Task: estimate the ωB97M-V//ωB97X-D3(BJ) result for the gas-phase dissociative ionization e⁻ + AlEt2Cl → AlEtCl + C2H5⁺ + 2 e⁻ (remark: not checked against measurements).
Answer: 0 K thermochemical limit for the reaction 11.34 eV